Simulation summary

[DFT (PBEsol)] MgLi3Sc8 (space group Cm) (remark: doubtful: the cell and its end members may not have kept one structure): energy of mixing from Sc2Mg and Sc2Li in the Cmcm structure = 3.906 meV/atom